1. F out-diffusion at the Si/Ti-terminated C54-TiSi2(131) surface, axes a < b < c, the most weakly bound atom of an adsorbed layer of 9.5 F atoms/nm² (7 per cell), with the others left on the surface, from its most stable site 2.15 to 4.3 Å deep to that up to 2.15 Å deep: RPBE on rescaled rev-vdW-DF2 geometries (remark: not checked against measurements; metastable, as a structure with a displaced host atom lies lower; the saddle leads to a state with a displaced host atom; not the effective barrier, as the route passes a lower minimum that would trap the atom) energy of the saddle point relative to the starting site, without zero-point energy 0.73 eV
2. 4H-SiC (P63mc), Mg on Si's site next to interstitial C, on the quasi-cubic site of Si, net spin 1 μB at charge -1 and 0 μB at charge -2: DD-r2SCAN + one-dimensional multiphonon theory with HSE06 coupling (remark: such values missed their lab check badly, and real capture can be far faster) electron capture cross section by direct multiphonon emission at 300 K for the defect in charge state -1 3.6e-17 cm²
3. clean Ta(110), C atom (in CH3Al; bonded to 3 H and Al) of the adsorbed product of the step AlMe2* → AlMe* + Me* (earlier: AlMe3 monomer dissociates at its bond to Me), adsorbed at an areal density of 0.81/nm²: PBEsol ΔSCF on r2SCAN+rVV10 geometries (remark: not checked against measurements; the product may have lower forms; a charge-transfer final state, so the main line may lie higher) vacuum-referenced C 1s BE shift (adsorbate-free substrate's work function added) from the vapor-phase AlMe3 value for C with bonds to 3 H and Al -1.09 eV
4. 4H-SiC (P63mc) with V on 2.78% of the C sites (1.3×10²¹ cm⁻³), periodic array of neutral dopants, site beside 4 Si (hexagonal), at the undoped r2SCAN lattice, site symmetry m, no spin-orbit coupling: LAK on r2SCAN geometries (remark: not checked against measurements; another form is close in energy, and other methods may prefer it; one dopant per cell can't show mixed charge states) number of itinerant carriers in the host bands per dopant 0.00
5. amorphous InGaO_x (In/Ga = 1/5), O atom (bonded to 1 In and 2 Ga; 3.86 Å from the defect) at interstitial H (charge -1; as H on metal; nearest metals Ga at 1.5 Å, Ga at 2.7 Å, Ga at 2.9 Å, In at 3.2 Å and Ga at 3.3 Å): LAK on r2SCAN geometries (remark: such values missed their lab check; a learned potential made the glass; usually not the lowest form at this charge; includes a lasting rearrangement of the glass) ¹⁷O quadrupole coupling constant (C_Q) 3.70 MHz
6. diamond-cubic Ge (Fd-3m), As on Ge's site next to Bi on Ge's site, net spin 0 μB at charge +2 and 1 μB at charge +1: HISS + one-dimensional multiphonon theory with HSE06 coupling (remark: one charge is never the lowest (negative U); the pair isn't bound at some charges; other routes probably dominate; such values missed their lab check badly, and real capture can be far faster) hole capture cross section by direct multiphonon emission at 300 K for the defect in charge state +1 4.5e-19 cm²
7. wurtzite BeO (P63mc), interstitial As, charge +3, no free-carrier scattering, 1e20 defects/cm³: r2SCAN + T-matrix and Boltzmann transport (remark: this method missed its lab check on dopants that give free carriers; the defect's scattering is probably a little low) in-plane (⊥ c) lattice thermal conductivity at 300 K 90.1 W/m·K, lattice contribution to the thermal conductivity in the c direction at 300 K 92.1 W/m·K
8. AlAs (F-43m), in compression along [111], other stresses relaxed: r2SCAN (remark: past the first instability in r2SCAN) energy increase ΔE over the unstrained state at 20% compressive strain 413.8 meV atom⁻¹, energy increase ΔE over the unstrained state at 22% compressive strain 495.7 meV atom⁻¹, energy increase ΔE over the unstrained state at 23.1% compressive strain 543.7 meV atom⁻¹, energy increase ΔE over the unstrained state at 24% compressive strain 580.2 meV atom⁻¹, energy increase ΔE over the unstrained state at 25% compressive strain 622.6 meV atom⁻¹, energy increase ΔE over the unstrained state at 26% compressive strain 664.0 meV atom⁻¹
9. β-Si3N4(0001) surface with 6.0 NH2 and 6.0 NH groups per nm², C atom (in C9H24N3Zr; bonded to 2 H, N and C; one of 3 alike) of the adsorbed product of the step N-H* + Zr(NEtMe)4 → N-Zr(NEtMe)3* + HNEtMe, adsorbed at an areal density of 0.67/nm²: r2SCAN ΔSCF on r2SCAN+rVV10 geometries (remark: its lab check passed, but had no case like this; the product may have lower forms) binding energy E_b of the carbon 1s level with respect to the vacuum level of the surface without adsorbates (calibrated to one measured line) 289.42 eV
10. zinc-blende GaAs (F-43m), vanadium (V, which isn't a vacancy) on Ga's site, charge -1, spin 3/2, about C3v symmetry, nucleus: As with 3 Ga at 2.42 to 2.44 Å and 1 V at 2.51 Å, 2.51 Å from the atom with the most spin, mean of 3 alike: r2SCAN on HSE06 geometries (remark: the isotropic part lacks core polarization; in a test radical the isotropic part was over 25% off the all-electron value) ⁷⁵As isotropic hyperfine coupling constant a_iso -40.8 MHz, b(⁷⁵As) (anisotropic hf term, A∥ = a + 2b) -3.32 MHz
11. reaction Cu(hfac)(vtms)(g) + 2 Al(C2H5)3(g) → CuAl2(s) + vtms(g) + 3/5 CHCCHCCF2(g) + 6 C2H4(g) + 2 CO(g) + 1/2 H2(g) + 24/5 HF(g), hfac: hexafluoroacetylacetonate, vtms: vinyltrimethylsilane, SiC5H12: rev-vdW-DF2 (remark: this method missed its lab check, putting depositions too far uphill) reaction energy without zero-point or thermal corrections 7.26 eV, Gibbs free energy change at 200 °C for gaseous reactants and products each at 1 bar -1.98 eV, Gibbs free energy change at 300 °C for gaseous reactants and products each at 1 bar -3.73 eV, Gibbs free energy change at 400 °C for gaseous reactants and products each at 1 bar -5.46 eV
12. amorphous InGaO_x (In/Ga = 1/1), O atom (bonded to 3 In and 1 Ga; to 3 In without the defect; 3.03 Å from the defect) at an O vacancy holding one H (charge +1; as H on metal; the missing O was bonded to 3 In and 1 Ga; nearest metals In at 2.5 Å, In at 2.5 Å, In at 2.7 Å, Ga at 2.7 Å and In at 3.0 Å): HSE06 on r2SCAN geometries (remark: such values missed their lab check; a learned potential made the glass; includes a lasting rearrangement of the glass) ¹⁷O quadrupole coupling constant (C_Q) 3.42 MHz
13. TiCpCl3 adsorbed on Al-terminated γ-TiAl(110) precovered with 7.3 Cl per nm², periodic surface cell of 1.37 square nanometres: rev-vdW-DF2 (remark: the surface itself rearranges; the layer rearranges into a lower form than its reference; the search may have missed a lower arrangement of the layer; may include a further rebuilding of the surface; the layer is metastable) net adsorbate charge (Bader partitioning of the electron density) -0.63 e, work function change upon adsorption, ΔΦ -0.71 eV, highest-frequency harmonic mode of the adsorbate 3159 1/cm
14. fluorinated rutile GeO2(110), with 5.6 terminal F and 5.6 bridging F per nm², recoil ejection of Ge from the surface, kick along the outward normal to the Ge atom, which has 4 Ge-O and 2 Ge-F bonds to the surface and lies 1.96 Å below the highest atom, 1.07 nm² cell at 0 K, one trajectory after a recoil of 17.16 eV, the departing fragment being the kicked atoms with any ligands that hung on them, less any that have broken away: r2SCAN molecular dynamics peak retarding force on the leaving fragment 12.09 eV/Å, elevation gain of the outgoing fragment where the pull-back force peaks 0.71 Å
15. Mo (Im-3m), B_i-H_i defect pair, supercell size: 108 sites: r2SCAN (remark: not checked against measurements; only an order of magnitude, with no vibrational entropy) equilibrium log₁₀[c_pair/(c_1 c_2)] in dilute solution at 100 °C (c_1 and c_2 for unpaired atoms, all concentrations per host atom) 1.8, equilibrium log₁₀[c_pair/(c_1 c_2)] in dilute solution at 400 °C (c_1 and c_2 for unpaired atoms, all concentrations per host atom) 1.3
16. an extra Au atom in amorphous WSi2, relaxed from the largest voids, mean over sites: r2SCAN (remark: a learned potential made the glass) Bader charge of Au at rest -0.91 e, volume of the Bader basin of Au at its resting site 19.9 Å3, magnetic moment on Au at its relaxed site 0 μ_B, d_NN of Au at its relaxed site 2.44 Å
17. amorphous indium gallium zinc oxide with an atomic ratio of In:Ga:Zn = 1:2:1, O atom (bonded to 2 In and 2 Ga; 3.04 Å from the defect) at an O vacancy holding one H (charge -1; as H on metal; the missing O was bonded to 1 In, 1 Ga and 1 Zn; nearest metals In at 1.6 Å, Zn at 1.9 Å, Ga at 2.1 Å, Ga at 3.1 Å and Ga at 3.3 Å): HSE06 on r2SCAN geometries (remark: such values missed their lab check; a learned potential made the glass; it may ionize in a larger cell; metals trap two of the electrons, and in HSE06 such forms are almost never as stable as charge +1; includes a lasting rearrangement of the glass) ¹⁷O quadrupole coupling constant (C_Q) 2.73 MHz
18. monoclinic HfO2 (P2_1/c), Nb_Hf–Sr_Hf center, charge -2, spin 1/2, about C1 symmetry, nucleus: O with 3 Hf at 2.06 to 2.31 Å and 1 Nb at 2.32 Å, 2.32 Å from the atom with the most spin: HSE06 isotropic hyperfine parameter a for ¹⁷O -0.54 MHz, A_dip(¹⁷O) (A∥ = A_iso + 2A_dip) -2.83 MHz, N↑ − N↓ in the atom's Voronoi cell 0.027 electrons, spin-up minus spin-down p occupation in the atom's PAW sphere 0.004 electrons
19. wurtzite GaN with 4.17% of the anions replaced by As, relaxed lattice, Ga48N46As2 simulation cell: HSE06 (remark: this method missed its lab check) theoretical E_gap (counting any defect levels) 2.54 eV
20. wurtzite AlN (P63mc), Ca on Al's site next to Zn on Al's site, charge 0, spin 1, about C1 symmetry, nucleus: Al with 4 N at 1.86 to 1.90 Å, 1.9 Å from the atom with the most spin, the lower in isotropic coupling's size of 2 such: r2SCAN on HSE06 geometries (remark: the isotropic part lacks core polarization) ²⁷Al isotropic hyperfine coupling constant -12.4 MHz, ²⁷Al anisotropic hyperfine constant b (A∥ = a + 2b) 0.33 MHz
21. metal-ferroelectric-metal stack of (111)-oriented Pca2_1 Hf0.5Zr0.5O2 and Pt(111) electrodes at zero bias, 6 cation planes thick, ordered alloy, fcc Pt strained to fit the film, abrupt single-domain model, polarization counted from cubic fluorite, with 1/2 N added for each outermost cation at its top interface, polarized toward the top interface: r2SCAN+rVV10 (remark: not checked against measurements; an electrode reconstructed; an electrode reconstructed in the reference capacitor) top-interface CBO shift from the stoichiometric-interface value -0.31 eV
22. an O vacancy with added H near the interface of SiO2 on the polar faces of 4H-SiC (model 3), 0.8 Å into the amorphous SiO2 from interface 1, the Si face, (0001), of 4H-SiC against SiO2: HISS (remark: one site in one model; its depth differs with its charge; not checked against measurements) hydrogen binding energy (positive when bound, relative to the free atom) for a charge-conserving reaction at q = 0 1.39 eV, energy released on binding a free H atom with the Fermi level at the bottom of the 4H-SiC conduction band 1.72 eV
23. clean Al(111), C atom (in C5O5W; bonded to O and W; one of 5 alike) of the adsorbed product of the step W(CO)6 → W(CO)5* + CO*, adsorbed at an areal density of 0.91/nm²: RPBE ΔSCF on r2SCAN+rVV10 geometries (remark: its lab check passed, but had no case like this; the product may have lower forms) C 1s binding energy (referenced to the Fermi level, calibrated to one measured line) 286.05 eV
24. reaction Co(iPr-amd)2(g) + Si2H6(g) → CoSi2(s) + 2 CH3CH(CH3)NCCH2(g) + 2 CH3CN(g) + C2H4(g) + 6 H2(g), iPr-amd: N,N'-diisopropylacetamidinate: rev-vdW-DF2 (remark: this method missed its lab check, putting depositions too far uphill) reaction energy without zero-point or thermal corrections 4.31 eV, Gibbs free energy change at 200 °C for gaseous reactants and products each at 1 bar -3.03 eV, Gibbs free energy change at 300 °C for gaseous reactants and products each at 1 bar -4.32 eV, Gibbs free energy change at 400 °C for gaseous reactants and products each at 1 bar -5.61 eV